| Crystal | Symmetry | Theory | Remark | Result |
|---|---|---|---|---|
| Sc4GeSe2 | Cmcm, orthorhombic | DFT-r2SCAN | the magnetic order is undecided | largest atomic magnetic moment 0.09 μB; spontaneous magnetization 0.04 T; Fermi-level spin polarization magnitude 10 %; energy change from FM to the most stable non-FM ordering 1 meV per magnetic atom |
| BaMn3Co8Sn3Sb2 | P4/mmm, tetragonal | DFT-r2SCAN | - | largest atomic magnetic moment 3.43 μB; spontaneous magnetization 0.00 T; Fermi-level spin polarization magnitude 0.00 %; energy change from FM to the most stable non-FM ordering -5 meV per magnetic atom |
| (H3O)PbFe5(HSO4)6(SO4)6 | P1, triclinic | r2SCAN+U+rVV10 | the magnetic order is undecided | largest atomic magnetic moment 4.07 μB; spontaneous magnetization 0.06 T; energy change from FM to the most stable non-FM ordering -3.8 meV per magnetic atom |
| RbTi5O8 | Cm, monoclinic | DFT-r2SCAN | the magnetic order is undecided | largest atomic magnetic moment 0.65 μB; spontaneous magnetization 0.13 T; Fermi-level spin polarization magnitude 97 %; energy change from FM to the most stable non-FM ordering 0.0 meV per magnetic atom |
| calcium ferrite-type NaCrTiO4 | - | DFT-r2SCAN | - | largest atomic magnetic moment 2.36 μB; spontaneous magnetization 0.00 T; energy change from FM to the most stable non-FM ordering -8.2 meV per magnetic atom |
| VAl12 | P6_3/m, hexagonal | DFT-r2SCAN | - | largest atomic magnetic moment 1.90 μB; spontaneous magnetization 0.13 T; Fermi-level spin polarization magnitude 9 %; energy change from FM to the most stable non-FM ordering 67 meV per magnetic atom |
| Gd2MgZrO6 | Ibca, orthorhombic | DFT-HSE06 | - | largest atomic magnetic moment 6.86 μB; spontaneous magnetization 0.00 T; energy change from FM to the most stable non-FM ordering -2 meV per magnetic atom |
| Ta4Rh9Pt7 | Pm, monoclinic | DFT-r2SCAN | - | largest atomic magnetic moment 0.29 μB; spontaneous magnetization 0.11 T; Fermi-level spin polarization magnitude 0.00 %; energy change from FM to the most stable non-FM ordering 4 meV per magnetic atom |